Simulation summary

The band of the bend of OH bonded to Si (the lower in wavenumber of 2 such; one mode per cell) at the reacting site after the step O-H* + SiMe3(NC4H8) → O-SiMe2(NC4H8)* + CH4 on α-cristobalite SiO2(101) with 4.9 single silanols per nm² (1.6 nm² cell) was studied in PBEsol (remark: not checked against measurements; the product may have lower forms), where its IIR per cell (E ⊥ surface) equals 10 km/mol.

The band of the umbrella of CH3 bonded to N (6 modes per cell) at the reacting site after the step N-H* + Hf(NMe2)4 → N-Hf(NMe2)3* + HNMe2 on (10-10) surface of β-Si₃N₄ bearing 4.5 NH₂ and 4.5 NH per square nanometer (in-plane cell area of 1.3 nm²) was studied in PBEsol (remark: not checked against measurements; the product may have lower forms; rough, from few k-points), where its IR band intensity per simulation cell (sum over both field directions parallel to the surface) equals 17 km/mol.

Within r2SCAN+rVV10, the band of the twist of SiH2 bonded to two Ge (one mode per cell) at the reacting site before the step SiH2* → SiH* + H* (bridging neighbouring atoms of two dimers in one row (Ge and Ge)) on otherwise clean Si(001)-2×1, with its top layer of Ge (2.4 nm² cell) (remark: not checked against measurements) is found to have an IIR per cell (E ⊥ surface) of 0.0 km/mol.

The band of the Ga-F stretch of F bonded to Ga and W (mixed with the Zn-O stretch of OH bonded to two Zn; one mode per cell) at the reacting site after the step O-H* + WF6 → O-WF5* + HF on amorphous InGaZnO₄ surface with 6.9 OH groups per nm² (in-plane cell area of 1.2 nm²) was studied in rev-vdW-DF2 (remark: not checked against measurements; one small patch, and a learned potential made the glass; the product may have lower forms; less sure, as it couples to atoms that were held), where its IIR per cell (E ⊥ surface) equals 1.9 km/mol.